Calculated properties

surface reaction CHOH_ads → COH_ads + H_ads on single-crystal Ir(111)
functional: rev-vdW-DF2
C-H bond length in the transition state (breaking bond): 1.19 Å
rigid-slab imaginary frequency at the first-order saddle point, given as a positive number: 71 cm^-1
transition-state net Bader charge of the adsorbate: -0.14 e
ZPE correction to the forward barrier: -0.08 eV

the gas-phase dissociation Zn(OH)(Me-amd) → Zn(Me-amd) + OH, Me-amd: N,N'-dimethylacetamidinato
functional: PBE0-D3(BJ)//ωB97X-D3(BJ)
remark: not checked against measurements
bond dissociation energy (BDE) at 0 K: 4.11 eV

GaPdLi2 (space group #216)
functional: r²SCAN
remark: not checked against measurements
square of the Drude plasma energy, (ħω_p)²: 57.7 eV²

a-SiO2 slab with 4.1 surface OH per nm², reaction O-[C4H12NSi]* + Ru(EtCp)2 → O-Ru(EtCp)* + [C4H12NSi]EtCp (Ru(EtCp)2 = bis(ethylcyclopentadienyl)ruthenium) at a full inhibitor layer of bis(dimethylamino)dimethylsilane (bound by SiMe2(NMe2)2 + H* → SiC4H12N* + C2H7N; 2.1 per nm²), 10 Pa gas pressure, 1.45 nm² cell
functional: transition-state theory on r²SCAN+rVV10
remark: not checked against measurements; from a constrained structure, not a true saddle; one patch of a glass that a learned potential made; the slab has a lower form; with estimated vibrations
log10 of the pre-exponential factor for the reaction from the adsorbed state in s⁻¹ at 250 °C: 11.1
log10(k/s⁻¹) from the adsorbed state at 250 °C: -29.9

β-trisilicon tetranitride (space group #176), O interstitial neighboring the H interstitial, spin state with total moment 0 μB for defect charge +1 and 1 μB for defect charge 0
functional: HSE06
remark: one charge is never the lowest (negative U); such values missed their lab check
effective phonon frequency ħΩ for charge state +1 in the +1/0 configuration coordinate diagram: 101 meV
Franck–Condon energy E_FC in final charge state 0, from the ground-state geometry of initial charge state +1: 3.97 eV
electron–phonon coupling strength (Huang–Rhys factor) in charge state 0, from the geometry of charge state +1: 57
effective phonon frequency ħΩ for charge state 0 in the +1/0 configuration coordinate diagram: 69 meV

the gas-phase abstraction Ga(C2H5)3 + H → Ga(C2H4)(C2H5)2 + H2
functional: PBE0-D3(BJ)//ωB97X-D3(BJ)
remark: the same calculation in ωB97M-V missed its lab check on activation energies
enthalpy of activation at 298 K (doublet pathway, from separated reactants): 2.5 kJ mol⁻¹

hydroxylated wurtzite ZnO(0001), with 5.6 bridging OH per nm², C atom (in C2F3O2; bonded to 2 O and C) of the adsorbed product of the step OH* + CF3COOH → O2CCF3* + H2O, coverage 0.92 per nm²
functional: HSE06 ΔSCF on r²SCAN+rVV10 geometries
remark: not checked against measurements; the slab has an unscreened polarization field; the product may have lower forms; less sure, as electrons probably drifted into a level that the hole pulls down
C 1s binding energy minus that of C bonded to 2 O and C in gaseous CF3COOH: -4.04 eV

single Si vacancy at the Si-terminated (10-10) surface of C40 TaSi2, terminating atoms displaced, lowest energy found at the periodicity of the truncated bulk
functional: RPBE
remark: not checked against measurements; a lower form of the defect may exist; this form of the face wouldn't be stable in equilibrium
effective formation energy for the stoichiometric composition of the bulk at 300 °C, relative to that bulk: 0.24 eV

transition state of the gas-phase reaction Hf(CH3O)3Cp + cyclo[NHSiH2NHSiH2] → Hf(NHSiH2NHSiH2(cyclo[CHCHCHCHCH]))(CH3O)3, singlet path; second reactant: a molecular model of a silazane ring of two Si; surface modeled: silicon nitride
functional: ωB97X-D3(BJ)
remark: another of the model's groups binds in the highest saddle, which may lie too low
imag. freq. (abs. value): 102 cm^-1
additional inter-reactant Hf–Si bond distance: 2.97 Å
bond order (Mayer) of the additional Hf···Si bonding interaction between the reactants: 0.21
additional inter-reactant Hf–H bond distance: 2.25 Å
bond order (Mayer) of the additional Hf···H bonding interaction between the reactants: 0.19
additional inter-reactant C–Si bond distance: 2.42 Å

H atom loss from gaseous MoH2F4 to form MoHF4
functional: B2GP-PLYP-D3(BJ)//ωB97X-D3(BJ)
remark: not checked against measurements
bond dissociation energy (BDE) at 0 K: 1.50 eV

a-Al2O3 slab with 7.2 surface OH per nm², reaction Mo(CO)6 → Mo(CO)5* + CO at a full inhibitor layer of ethanol (bound by EtOH + OH* → C2H5O* + H2O; 5.4 per nm²), surface cell area 1.11 nm²
functional: r²SCAN+rVV10
remark: a surface atom is drawn up, over an unknown barrier; an unconfirmed saddle; one patch of a glass that a learned potential made; the slab has a lower form
Mo–O distance of the forming or breaking bond in the activated complex: 2.82 Å
Mo–C distance of the forming or breaking bond in the activated complex: 3.08 Å

monoclinic hafnium dioxide, Rh-for-Hf substitution, chemical potentials referenced to the elemental phases
functional: HSE06
remark: a hybrid suits this metal reservoir poorly; not checked against measurements
formation energy with the Fermi level at midgap: 8.94 eV
stable charge state q at midgap E_F: -1 e
formation energy in the +3 charge state with the Fermi level at the valence band maximum: 8.21 eV
formation energy in the +1 charge state with the Fermi level at the valence band maximum: 9.13 eV
formation energy in the 0 charge state with the Fermi level at the valence band maximum: 10.00 eV
formation energy in the -1 charge state with the Fermi level at the valence band maximum: 11.79 eV

the gas-phase dissociative ionization e⁻ + WF5(NHMe) → WF5⁺ + NHMe + 2 e⁻
functional: r²SCAN-D4//ωB97X-D3(BJ)
remark: not checked against measurements
thermochemical reaction threshold ΔE(0 K): 12.13 eV

a-In–Ga–Zn–O with cation ratio In:Ga:Zn = 2:3:1, In atom (with a share of the trapped electrons; neighbours O at 2.12, 2.14, 2.17 and 2.22 Å; nearest metal Ga at 2.75 Å; 3.86 Å from the defect) at interstitial H (charge -1; as a hydroxyl; nearest metals Ga at 2.5 Å, Ga at 2.7 Å, In at 2.8 Å, In at 3.0 Å and Ga at 3.2 Å)
functional: r²SCAN ΔSCF
remark: not checked against measurements; a learned potential made the glass; it may ionize in a larger cell; metals trap two of the electrons, and in HSE06 such forms are almost never as stable as charge +1; without the cell's charged background, about 0.2 eV higher per unit of positive charge
In 3d XPS binding energy shift vs. the mean over In atoms in the defect-free film: -0.37 eV

amorphous gallium-zinc oxide (2:1 Ga:Zn), O atom (bonded to 3 Ga; 2.57 Å from the defect) at an O vacancy holding two H (charge +2; as one H on metal and a hydroxyl; the missing O was bonded to 3 Ga; nearest metals Ga at 1.6 Å, Ga at 2.0 Å, Ga at 2.7 Å, Ga at 3.4 Å and Ga at 3.4 Å)
functional: r²SCAN
remark: not checked against measurements; a learned potential made the glass; includes a lasting rearrangement of the glass; without the cell's charged background, about 0.2 eV higher per unit of positive charge; with the core hole its sign may differ
O 1s binding energy shift in the initial-state approximation, relative to the O mean in the pristine film: 0.53 eV
initial-state chemical shift of the O 1s XPS binding energy from the same atom's defect-free value: 0.25 eV

gas-phase reaction W(vtms)(CO)5 → W(CO)5 + SiMe3(vinyl), vtms: vinyltrimethylsilane
functional: CCSD(T)//PBE0-D3(BJ)
bond strength as the dissociation enthalpy at T = 298 K: 150.1 kJ mol⁻¹

V_O filled by two H in low-density amorphous InGaZnO4 (mass density 4.75 g/cm³), mean value over the sites
functional: HSE06 (relaxed in HSE06) + transition-state theory with r²SCAN prefactors
remark: a learned potential made the glass; not checked against measurements
log10 of the hop rate (s⁻¹) for the lowest-barrier H jump between metal atoms, charge state 0, 100 °C: 4.2
log10 of the hop rate (s⁻¹) for the lowest-barrier H jump between metal atoms, charge state 0, 250 °C: 6.7
log10 of the hop rate (s⁻¹) for the lowest-barrier H jump between metal atoms, charge state 0, 400 °C: 8.1

amorphous HfO2 between TaN(001) electrodes with 4.8 more O per nm², added O atom (bonded to 1 Ta at 1.99 Å and 2 Hf at 2.03 to 2.17 Å; 2.2 Å into the amorphous HfO2 from the electrode's outer plane) at interstitial O (2.2 Å into the amorphous HfO2 from the electrode's outer plane) in a stack
functional: r²SCAN
remark: one small model of the interface; the stack has a lower, rebuilt form
O Bader charge (ground state): -1.25 e
occupancy gain of the atom carrying the core hole (states within about ±1 eV of E_F): 0.00

reaction VO2(g) + e⁻ → VO⁻(g) + O(g)
functional: PBE0-D3(BJ)//ωB97X-D3(BJ)
remark: not checked against measurements
thermochemical reaction threshold ΔE(0 K): 4.24 eV

loss of one H atom from adsorbed BH3 to the Mo(110) surface, leaving BH2* and H*, at a fluorine precoverage of 10.7 atoms per nm², supercell area of 1.12 nm²
functional: RPBE//rev-vdW-DF2
remark: the layer has a lower arrangement that the search missed; the layer rearranges into a higher form than its reference, and a lower one may exist
transition-state destabilization relative to the clean surface, both energies referenced to the gas (positive = less stable): 0.18 eV

bare Au(111) surface, ordered monolayer of the thiol C4H10S (R-SH → RS* + ½ H2, R = butyl), areal density 5.49 nm⁻², 2-molecule supercell
functional: rev-vdW-DF2
remark: this kind of calculation missed its lab check; without the metal adatoms that real thiolates bind; such changes were mostly too negative; without the herringbone reconstruction
work function change upon coating: -1.15 eV

bare W(110) surface, ordered monolayer of the alcohol C4H10O (R-OH → RO* + ½ H2, R = butyl), areal density 4.72 nm⁻², 1-molecule supercell
functional: BEEF-vdW on rev-vdW-DF2 geometries
remark: not checked against measurements
monolayer formation energy per molecule from the uncoated substrate and the vapor (negative values favorable): -1.35 eV
φ (uncoated substrate): 5.07 eV

Ga3≡N• dangling bond near the SiO2/polar GaN interfaces, 0.9 Å into the GaN from interface 2, the N face, (000-1), of GaN against SiO2, total charge +1, reaction: N-H + H on an anion → bare N + H2
functional: HSE06 + transition-state theory with a kT/h prefactor
remark: one path at one site in one model; more than one step, with one saddle converged; the reactants have a lower arrangement; a lower spin state wasn't relaxed; not checked against measurements
log10 of the ZPE-corrected forward rate constant in s⁻¹ at 125 °C: -54.8
log10 of the ZPE-corrected forward rate constant in s⁻¹ at 400 °C: -26.9

SrTiO3 crystallized in a perovskite lattice, (110) film clamped to the lattice of CaRuO3, space group Imma, pseudocubic axes a ≤ b
functional: LDA
remark: the same calculation in r2SCAN+rVV10 missed its lab check; functionals disagree on whether it's polar; r2SCAN+rVV10 missed a lab check of how strain shifts anatase's soft mode; omits the quantum motion that keeps real SrTiO3 non-polar
frequency of the soft mode polarized along a: 78 cm^-1
soft-mode frequency (E ∥ b): 77 cm^-1
frequency of the soft mode polarized along c: 157 cm^-1
fraction of the a-axis ionic permittivity due to the soft mode: 0.99
Δε_soft/ε_ion along b: 0.99
fraction of the c-axis ionic permittivity due to the soft mode: 0.73